Calculated properties

compound	space group	case	method	E_ads of CO (HSE06) [eV]
Pt3Ga	P4/mbm	(101) surface	the study of adsorption in HSE06 (starting from r2SCAN's structures)	-1.939
GeSb2Se4	#166	(0001) slab, slab: large	the study of adsorption in HSE06 (starting from r2SCAN+rVV10's structures)	0.01
Mn2As3O6Br	P2/c	(010) surface	the study of adsorption in HSE06 (starting from r2SCAN's structures)	0.00
NiWO4	P2/c	(010) surface	the study of adsorption in HSE06 (starting from r2SCAN's structures)	-0.40
Ga2GeS	#122	(110) slab	the study of adsorption in HSE06 (starting from r2SCAN+rVV10's structures)	-0.20
LuZr5Ge4	#38	(131) slab	the study of adsorption in HSE06 (starting from r2SCAN's structures)	-2.739
Sn5Se7	#11	(001) slab, slab: large	the study of adsorption in HSE06 (starting from r2SCAN's structures)	-0.01
Ti3Sn7O20	#65	(010) slab	the study of adsorption in HSE06 (starting from r2SCAN's structures)	-0.36
β-Al2TiO5	#63	(011) slab	the study of adsorption in HSE06 (starting from r2SCAN's structures)	-0.31
MnTa4C2S4	#10	(001) slab	the study of adsorption in HSE06 (starting from r2SCAN+rVV10's structures)	-0.84
Zr3PtC	#62	(100) slab, slab: large	the study of adsorption in HSE06 (starting from r2SCAN+rVV10's structures)	-2.74
CuZn2GaTe4	I-42m	(001) surface, slab: large	the study of adsorption in HSE06 (starting from r2SCAN's structures)	-0.07
Cu2GaAlTe4	I-4	(100) surface	the study of adsorption in HSE06 (starting from r2SCAN's structures)	-0.87
Cs2InCl5	P4/mmm	(100) surface	the study of adsorption in HSE06 (starting from r2SCAN+rVV10's structures)	-0.08
Ti2TcRh	#225	(110) slab	the study of adsorption in HSE06 (starting from r2SCAN's structures)	-2.346
chalcopyrite CuAlTe2	-	(110) slab	the study of adsorption in HSE06 (starting from r2SCAN+rVV10's structures)	-0.49
TlVCl3	#194	(10-10) slab	the study of adsorption in HSE06 (starting from r2SCAN+rVV10's structures)	-0.08
Zr2Rh3Pd3	#47	(112) slab	the study of adsorption in HSE06 (starting from r2SCAN's structures)	-2.459
OsSi2	#64	(110) slab	the study of adsorption in HSE06 (starting from r2SCAN+rVV10's structures)	-1.67
Ag2HgGeTeS3	#8	(010) slab	the study of adsorption in HSE06 (starting from r2SCAN's structures)	-0.24
TlGaTe2	I4/mcm	(110) surface	the study of adsorption in HSE06 (starting from r2SCAN+rVV10's structures)	-0.01
langasite-type Sr3Al3NbSi2O14	-	(10-10) slab	the study of adsorption in HSE06 (starting from r2SCAN's structures)	-0.24
NiCN2	#166	(01-12) slab	the study of adsorption in HSE06 (starting from r2SCAN+rVV10's structures)	-0.32
Rb2TcBr4Cl2	I4/mmm	(101) surface	the study of adsorption in HSE06 (starting from r2SCAN+rVV10's structures)	-0.10